First-principles data

At the r²SCAN+rVV10 level, Mn2CaO4 [Cmcm] shows a magnetic moment of 0.00 μB per atom.

According to r²SCAN+rVV10, Y2TlCsSe4 [P2/m] has a magnetic moment of 0.00 μB per atom.

According to r2SCAN, CoMn2Li5P2H6 [C2/m] has a magnetic moment of 0.00 μB per atom.

According to r2SCAN, MnSr2As2 [Ibam] has a magnetic moment of 0.00 μB per atom.

At the PBE level, PbCs [Pm-3m] shows a magnetic moment of 0.00 μB per atom.

According to r2SCAN, Co2ReVSi2 [Imm2] has a magnetic moment of 0.00 μB per atom.

At the r²SCAN+U+rVV10 level, MnLiCs2Cl6 [P4/mmm] shows a magnetic moment of 0.00 μB per atom.

According to r2SCAN, Tc2NbGe [Fm-3m] has a magnetic moment of 0.00 μB per atom.

According to r2SCAN, Li2Fe3Ni9Si4P3 [P-6] has a magnetic moment of 0.30 μB per atom.

According to r2SCAN, YbAuAs [P-62m] has a magnetic moment of 0.00 μB per atom.

At the r2SCAN level, Os2ScO6 [C2/m] (remark: the magnetic order is undecided) shows a magnetic moment of 0.00 μB per atom.

According to r2SCAN, HfZnPN [R-3m] has a magnetic moment of 0.00 μB per atom.

According to r2SCAN, Ir4ZrGd [F-43m] has a magnetic moment of 1.18 μB per atom.

At the r2SCAN level, BaCsAs [P4/nmm] shows a magnetic moment of 0.00 μB per atom.

According to r2SCAN, MnTbC2 [Amm2] (remark: 4f moments left out) has a magnetic moment of 0.62 μB per atom.

At the HSE06+D3 level, Lu2Po2S [R-3m] shows a magnetic moment of 0.00 μB per atom.